Calculated properties

Compound, Symmetry, Method, Remark, ω_max(Γ) [1/cm]
Ta2Mo, P4/nmm, EAM (force field), without LO-TO splitting, 194